Simulation summary

yttrium sesquisulfide [R-3m, rhombohedral], element: S by r2SCAN+D4 => surface sulfur vacancy formation energy 4.64 eV